First-principles data

Compound & Symmetry & Case & Functional & Remark & Result \\
\hline
carborundum & #216 & lead replacing silicon at the intrinsic stacking fault on the (111) plane, charge 0 & HSE06 on r2SCAN geometries (VASP) & not checked against measurements & E$_{seg}$ at the site nearest the fault plane, negative for binding -0.012 eV; minimum segregation energy among sites near the fault, negative if attractive -0.042 eV \\
one Ti atom filling a single Si vacancy 2.1 Å beneath the Sc-terminated (010) facet of ScSi & - & axes c < a < b, Ti relaxes off the site & BEEF-vdW on rescaled rev-vdW-DF2 geometries & the same calculation in rev-vdW-DF2 missed its lab check on pure metals; a host atom moved far off its site; reference state: run without spin, though it may be magnetic & energy change on moving the impurity to this site from an equivalent site 5.4 Å below the surface -0.20 eV \\